DFT results

WFe₂Ni (I4/mmm, #139) by OFR2 -> formation energy from the elements 0.1 eV atom⁻¹
TaRhCoMn (I-4m2, #119) by GGA-PBEsol -> formation energy from the elements -0.2 eV atom⁻¹
PdAu2Ga (Fmmm) by HSE -> formation energy from the elements -0.4 eV atom⁻¹
BaMg7O8 (P-6m2) by PBEsol+D3 (remark: doubtful: it includes the strain energy of another functional's geometry) -> formation energy from the elements -2.4 eV atom⁻¹
Mn₃Zn₂Al (Cmmm, #65) by PET-OMat-S (machine-learned potential) -> formation energy from the elements -0.1 eV atom⁻¹
Ag₅In (P4/mmm, #123) by OFR2 -> formation energy from the elements 0.0 eV atom⁻¹
LaPtGe₂As (I4mm, #107) by r²SCAN+SOC -> formation energy from the elements -0.8 eV atom⁻¹
Zn₂SiO₄ (Imma, #74) by GGA-PBEsol -> formation energy from the elements -2.0 eV atom⁻¹ [measured: Zn2SiO4 (R-3): formation enthalpy -1636.7 kJ/mol, or -2.4233 eV/atom (298 K)]
Ba3La (I4/mmm) by GGA-PBEsol -> formation energy from the elements 0.2 eV atom⁻¹
Ag₃AlIn₂Te₆ (C2, #5) by GGA-PBEsol -> formation energy from the elements -0.2 eV atom⁻¹
Al₂TaNbSe₈ (Immm, #71) by GGA-PBEsol -> formation energy from the elements -0.6 eV atom⁻¹
Cs₂KLa₃Te₆ (C2/m, #12) by GGA-PBEsol -> formation energy from the elements -1.5 eV atom⁻¹
LaBiO₂Te (I4mm, #107) by HSE -> formation energy from the elements -2.0 eV atom⁻¹
La₂SH₄ (R-3m, #166) by r²SCAN -> formation energy from the elements -1.2 eV atom⁻¹
Ta₂V₄C₃N₃ (P3m1, #156) by r²SCAN (remark: doubtful: two programs disagree under PBEsol) -> formation energy from the elements -0.8 eV atom⁻¹
Th₂NSbO (P3m1, #156) by LDA -> formation energy from the elements -2.3 eV atom⁻¹
Ti₂PdRhZn₂In₂ (P-4m2, #115) by HSE -> formation energy from the elements -0.5 eV atom⁻¹
IrCuZn₄Si₂ (P-6m2, #187) by r²SCAN -> formation energy from the elements -0.1 eV atom⁻¹
Y₄AuZn (P4/mmm, #123) by SevenNet-0 (machine-learned potential) -> formation energy from the elements -0.4 eV atom⁻¹
AlB₄N₅ (Imm2, #44) by GGA-PBEsol -> formation energy from the elements -1.2 eV atom⁻¹
Ta₆AlSn (Pm-3, #200) by MACE-MPA-0 (machine-learned potential) -> formation energy from the elements -0.1 eV atom⁻¹
CdAg₂ZrS₄ (I-4, #82) by WC (remark: doubtful: it includes the strain energy of another functional's geometry) -> formation energy from the elements -0.7 eV atom⁻¹
V₃S₂ (I4/mmm, #139) by HSE06+D3(BJ) (remark: doubtful: it relaxed to a cell whose proportions differ from the given one's by over 8%) -> formation energy from the elements -0.9 eV atom⁻¹
La₂Al₂S (R-3m, #166) by mBEEF -> formation energy from the elements -1.3 eV atom⁻¹
InSeI (C2/m, #12) by LDA (remark: doubtful: it includes the strain energy of another functional's geometry) -> formation energy from the elements -0.6 eV atom⁻¹
NiAuTe (P4/nmm) by HSE -> formation energy from the elements 0.0 eV atom⁻¹
TiNbMn₂ (P4/mmm, #123) by PET-OMat-S (machine-learned potential) -> formation energy from the elements -0.2 eV atom⁻¹
Mg2Sc2Ag3 (R-3m) by LDA (remark: doubtful: it includes the strain energy of another functional's geometry) -> formation energy from the elements -0.2 eV atom⁻¹
ScAuAg (I4mm, #107) by SCAN -> formation energy from the elements -0.7 eV atom⁻¹
As₄Te₄SeS (P2/m, #10) by HSE06+D3(BJ) -> formation energy from the elements -0.1 eV atom⁻¹
YGaSe₂ (R-3m, #166) by WC -> formation energy from the elements -1.3 eV atom⁻¹
K₂Tl₂SeS₃ (Fmm2, #42) by GGA-PBEsol -> formation energy from the elements -0.6 eV atom⁻¹